With DFT-PBE, we obtain for ZrHf₆C₇ (R-3m, #166) a formation energy per atom of -1.0 eV/atom.